Computed values

We ran r2SCAN meta-GGA on a dilute solid solution of zinc in YCuAl [P-62m, no. 189] (remark: it replaces Cu) and found that its heat of solution at saturation is -0.09 eV and its change of volume is 3.2 Å³ per solute atom.
We ran r2SCAN meta-GGA on lanthanum substituting for zirconium paired with tungsten substituting for hafnium in HfZrO4 [Pc, no. 7] (atomically ordered alloy) (remark: La_Zr–W_Hf(-7) may not be converged; some electrons of La_Zr–W_Hf(-7) may be the host's own; the host may rearrange around La_Zr–W_Hf(-7)) and found that its metastable transition level above valence band (-6/-7) is 4.73 eV.
We ran r2SCAN meta-GGA on the neutral erbium vacancy in ErZn11Al [C2/m, no. 12] (Er-rich) and found that its formation energy is 3.6 eV.
When the (1 0 0) face of Cd3TeS2 [Fdd2, no. 43] (Cd-terminated, with CdTeS2 beneath) is calculated with r2SCAN+rVV10, the tensile surface stress averaged over directions is 0.2 N/m.